S₃Sn₂Te [P3m1, #156], Te_Sn⁰ center (next to 3 S and 3 Te), 24-site supercell, all Δμ = 0 relative to the elemental phases; LDA; formation enthalpy 1.00 eV